[r2SCAN] hexagonal AlW3N6 (space group P63/mcm, hexagonal): heat of formation = -0.69 eV atom⁻¹
[r2SCAN] hexagonal YV17B36 (space group P6/mmm, hexagonal), NM calculation: heat of formation = -0.74 eV atom⁻¹
[r2SCAN] hexagonal NiWN2 (space group P63/mmc, hexagonal): heat of formation = -0.32 eV atom⁻¹
[HSE06] GaTaO4 (space group I41md): heat of formation = -2.50 eV atom⁻¹